1. AgCrP2S6 [P2/c]: r2SCAN+rVV10 principal component of the electric field gradient at the phosphorus site 3.05 ×10²¹ V/m², EFG asymmetry (P) 0.75
2. trigonal Ga₂Nb₃ZrC₂ [P3m1, #156]: r²SCAN avg. Bader vol. (Zr) 13.6 Å3, avg. Bader vol. (Nb) 13.9 Å3, avg. Bader vol. (Ga) 20.5 Å3, avg. Bader vol. (C) 11.9 Å3
3. orthorhombic KSF₅ [Pnma, #62]: r²SCAN electron effective mass 1.40 mₑ
4. orthorhombic Al₄IrCoY₂ [Amm2, #38]: r²SCAN DOS at the Fermi level 0.66 per eV per atom
5. cubic Ga₂Ni₆Zr₃ [Im3̄m, #229]: r²SCAN computed E_gap 0.0 eV
6. monoclinic Cr₃MnLi₂O₈ [C2/m, #12]: r2SCAN+U saturation magnetization 0.42 T, degree of spin polarisation at the Fermi energy 96 %
7. monoclinic UO₂(O₂)·4H₂O [C2/c, #15]: r2SCAN+rVV10 ΔHf -1.5 eV per atom [experiment: formation enthalpy -2394.8 kJ/mol for UO4(H2O)4 (single crystal, 298.15 K)]
8. Cs3PuNb2O8 [P-3m1]: r²SCAN magnetic moment per atom 0.0 μ_B/atom